rock-salt TaC, (001) slab, 17.9 Å thick
functional: LDA
surface energy: 2.08 J m⁻²
observed: TaC (phase not stated): mean surface energy 1.29 J/m² (1373 K)

HfGeSi4N8 (I-4, No. 82), neutral Si-site vacancy (V_{Si}), 28-atom cell, chemical potentials of the pure elements
functional: PBE
remark: doubtful: it includes the strain energy of another functional's geometry
energy of formation: 9.52 eV

Pt5Y (P6/mmm, No. 191)
functional: vdW-DF-cx
remark: doubtful: it includes the strain energy of another functional's geometry
ΔHf: -0.64 eV/atom

ZnNa6Ge2 (C2/m, No. 12)
functional: r2SCAN
ΔHf: -0.16 eV/atom